gas-phase reaction of Ir(C$_2$H$_4$)(acac) with CH$_3$OH to give IrH(C$_2$H$_4$)(CH$_3$O)(acac), acac: acetylacetonate / r2SCAN-D4//ωB97X-D3(BJ) (remark: the same calculation in ωB97M-V missed its lab check on transition metals' reaction enthalpies) / ΔH$_r$(T = 298 K) -139.5 kJ mol⁻¹
Al3Nb [I4/mmm], interstitial H next to a vacancy of Nb, D022 structure / PBEsol + defect scattering theory (remark: not checked against measurements; only the initial slope, as a whole at.% may add far less; may not be converged with the cell's size) / Tr(Δρ$_0$)/(3c) (c → 0) 68.3 μΩ cm per at.%
gas-phase dissociative electron attachment e⁻ + SeCl(NHtBu) → SeCl + NHtBu⁻ / CCSD(T)//ωB97X-D3(BJ) (remark: not checked against measurements) / E$_{th}$ (thermochemical, 0 K) 1.77 eV
hydroxylated (101) face of α-cristobalite SiO$_2$ with 4.9 OH nm⁻² present as single silanols, band of the O-H stretch of OH bonded to Hf (the highest in wavenumber of 3 such; one mode per cell) at the reacting site before the step Hf-O-H* + AlMe3 → Hf-O-AlMe2* + CH4 (earlier: HfCl4 binds at O-H and loses Cl as HCl, then H2O replaces the grafted group's Cl with OH, releasing HCl (three times)), slab model with a cell area of 1.6 nm² / rev-vdW-DF2 / mean bond distance of the stretching bonds 0.964 Å
amorphous 1:3:6 indium-gallium-zinc oxide, O atom (bonded to 2 In and 2 Zn at 1.99 to 2.16 Å), defect-free, melt-quenched sample 8 / r²SCAN (remark: such values missed their lab check; a learned potential made the glass) / ¹⁷O C_Q -1.75 MHz / η (EFG) 0.41
β-Si$_3$N$_4$(0001) with surface densities of 6.0 nm⁻² for OH and 6.0 nm⁻² for NH, band of the N-H stretch of weakly hydrogen-bonded NH bonded to two Si (one mode per cell) at the reacting site after the step O-H* + HfCl4 → O-HfCl3* + HCl, slab model with a cell area of 1.5 nm² / rev-vdW-DF2 (remark: not checked against measurements; the product may have lower forms) / IR intensity per cell from the dynamic dipole normal to the surface 10 km/mol
the reaction CN* → C* + N* on Al-terminated Ni2Al3(10-11) / harmonic transition-state theory on RPBE//rev-vdW-DF2 / lg(k$_{fwd}$/s⁻¹) at 200 °C -4.1 / lg(k$_{fwd}$/s⁻¹) at 300 °C -1.1 / lg(k$_{fwd}$/s⁻¹) at 400 °C 1.0 / log10(k$_{rev}$/s⁻¹) at 300 °C, per site at unit coverages -17.0
In interstitial in a-Y$_2$O$_3$, charge state 0, ground-state site in each structural model, averaged over models / r²SCAN (remark: this method missed its lab check; a learned potential made the glass) / minimum interatomic distance to In 2.13 Å
Na-B co-doped wurtzite ZnO with 25% Na and 25% B on the cation sites, fully relaxed Zn$_{24}$Na$_{12}$B$_{12}$O$_{48}$ supercell, one special quasi-random structure / r2SCAN+rVV10 / calculated density 4.241 g/cm³ / effective polar phonon frequency (⊥ c) 390 cm-1 / effective polar phonon frequency along the c axis 417 cm-1
Al$_3$Sc [Pm-3m, #221], L1₂ structure, shear on (001) along [100], all other stresses relaxed / PBEsol (remark: the same calculation in r2SCAN missed its lab check; in r2SCAN an instability sets in before the peak) / ideal shear strength τ$_{max}$ (first peak of true stress vs. strain) 10.6 GPa
gaseous [AlMe2Cl]2, name: chlorodimethylaluminium dimer / G0W0@ωB97X-D3(BJ)//ωB97X-D3(BJ) / ionisation energy of occupied level 1, counted from the highest, degenerate levels grouped 10.1 eV
polar Pca2₁ phase of HfO$_2$ with 6.25 cat.% La and compensating vacancies on 1.56% of O sites, (001) film with ε$_{xx}$ = ε$_{yy}$ = 0% in the film plane, one quasirandom Hf$_{30}$La$_2$O$_{63}$ supercell, monodomain, index 1 for the long axis, index 3 for the polarization direction relative to fluorite / r2SCAN+rVV10 (remark: not checked against measurements) / C44 92 GPa / C55 85 GPa / C66 120 GPa
reaction NH$_3$* + O* → NH$_2$* + OH* on Al-terminated NiAl(100) / harmonic transition-state theory on rev-vdW-DF2 (remark: this method missed its lab check on barriers; a lower minimum lies just before the saddle) / log10 of the site-normalized forward rate constant in s⁻¹ at unit coverages, 200 °C 13.0 / log10 of the site-normalized forward rate constant in s⁻¹ at unit coverages, 300 °C 12.8 / log10 of the site-normalized forward rate constant in s⁻¹ at unit coverages, 400 °C 12.6
amorphous 1:4:1 indium-gallium-zinc oxide, O atom (bonded to 1 In, 2 Ga and 1 Zn at 1.85 to 2.21 Å), defect-free, melt-quenched sample 5 / HSE06 on r2SCAN geometries (remark: such values missed their lab check; a learned potential made the glass) / ¹⁷O C_Q 2.77 MHz
8-formula-unit CaTiO$_3$ perovskite supercell with 1 Zn substituted for Ca, σ = 0, SG Pm, a$_{pc}$ ≤ b$_{pc}$ ≤ c$_{pc}$ / PBEsol (remark: the same calculation in PBEsol on the r2SCAN+rVV10 structure missed its lab check) / optical relative permittivity parallel to a 6.19 / ε^∞_bb 6.12 / clamped-ion dielectric constant in the c direction 5.71
2H-WSe$_2$ (space group P63/mmc) with Cl replacing 2.08% of the Se atoms (6.7×10²⁰ cm⁻³), layered crystal in bulk form, ordered neutral dopants, lattice vectors from the r2SCAN+rVV10-relaxed undoped crystal / r2SCAN on r2SCAN+rVV10 geometries (remark: the same calculation in HSE06 missed its lab check) / change in the electron optical mass on including SOC (rigid bands of the undoped host filled with as many electrons) 4 %